DFT results

Task: estimate the transition-state theory on r²SCAN+rVV10 (no better than guessing on published processes) result for the initial uptake of MoO2Cl2 after the inhibitor (dimethylamino)trimethylsilane (100 Pa; a layer with a one-molecule gap in each cell wherever it stays) on chlorine-terminated silicon (100) (2×1, one chlorine per dimer atom) compared to amorphous HfO2 with 6.7 OH groups per square nanometer (p_precursor = 10 Pa) (remark: this method missed its lab check on sticking probabilities; first steps on ideal surfaces, not a film's selectivity; one patch of a glass that a learned potential made; the limits are for a further step that takes 1 s or no time; this approach missed its lab check on selectivity).
Answer: lower limit on log10 of the uptake rate on Cl-terminated Si normalized to that on HfO2 at 250 °C -14.1 and upper limit on the base-10 logarithm of the ratio of precursor uptake rates on chlorine-passivated silicon versus HfO2 at 250 °C -7.6